DFT results

Li2Ti3Sb3 [P63/mcm], (10-11) surface / DFT (r2SCAN) / specific surface energy 0.6 J m⁻²
(101) Cs<sub>2</sub>Te<sub>2</sub>S surface [Pnma] / DFT (r2SCAN) / specific surface energy 0.1 J m⁻²
(212) Na<sub>3</sub>BiSb<sub>2</sub>Se<sub>6</sub> surface [P-1] / DFT (r2SCAN) / specific surface energy 0.3 J m⁻²
(001) Zn<sub>2</sub>AuAlTe<sub>4</sub> surface [I-42m] / DFT (r2SCAN) / specific surface energy 0.4 J m⁻²
(001) CsPbF<sub>3</sub> surface [Amm2] / r²SCAN+rVV10 / specific surface energy 0.2 J m⁻²
LiHf2N3 [Immm], (010) surface / DFT (r2SCAN) / specific surface energy 1.4 J m⁻²
(10-11) Co<sub>4</sub>Sn<sub>3</sub>Sb<sub>6</sub>S<sub>3</sub> surface [R-3], no spin / DFT (r2SCAN) (remark: may be polar) / specific surface energy 0.8 J m⁻²
(100) SiO<sub>2</sub> surface [I-42d], another cut / DFT (r2SCAN) (remark: may be polar) / specific surface energy 3.2 J m⁻² [experiment: SiO2 (phase not stated): mean surface energy 0.287 J/m²]